Computed values

When orthorhombic VC in Cmcm, orthorhombic is calculated with HSE06 (remark: doubtful: it relaxed to a cell whose proportions differ from the given one's by over 8%; without LO-TO splitting), the highest optical phonon frequency at Γ is 643 cm^-1.